## CH₂CHCCH adsorbed on the Ru (101̄1) facet
RPBE//rev-vdW-DF2 results
remark: the same calculation in rev-vdW-DF2 missed its lab check on binding energies
adsorption Gibbs free energy ΔG_ads(T, p) at T = 200 °C and p = 10 Pa, harmonic approximation: -1.39 eV
adsorption Gibbs free energy ΔG_ads(T, p) at T = 300 °C and p = 10 Pa, harmonic approximation: -1.09 eV
adsorption Gibbs free energy ΔG_ads(T, p) at T = 400 °C and p = 10 Pa, harmonic approximation: -0.79 eV

## Ruddlesden-Popper phase Sr₂TiO₄, (001) film at -3% biaxial strain, space group Cmce
r2SCAN+rVV10 results
remark: not checked against measurements
avg. bond distance for Sr: 2.630 Å
minimum Sr bond distance d_min: 2.503 Å
effective coordination number of Sr: 8.6
maximum Sr displacement from the ideal position: 0.07 Å
avg. bond distance for Ti: 1.921 Å
minimum Ti bond distance d_min: 1.888 Å